gas-phase dissociative ionization e⁻ + SnH2(PMe3) → SnH2 + PMe3⁺ + 2 e⁻ / PBE0-D3(BJ)//ωB97X-D3(BJ) (remark: not checked against measurements) / 0 K thermochemical threshold energy: 8.88 eV
amorphous phase of In-Ga-Zn-O with 10:1:1 cation stoichiometry, In atom (neighbours O at 2.09, 2.11, 2.19 and 2.24 Å; H at 1.85 Å; nearest metal In at 3.25 Å; 1.85 Å from the defect) at an O vacancy holding one H (charge +1; as H on metal; the missing O was bonded to 4 In; nearest metals In at 2.2 Å, In at 2.2 Å, In at 2.5 Å, In at 3.1 Å and Zn at 3.4 Å) / HSE06 on r2SCAN geometries (remark: such values missed their lab check, which had only other elements; a learned potential made the glass) / indium-115 quadrupolar coupling C_Q: -181 MHz / EFG asymmetry parameter η: 0.18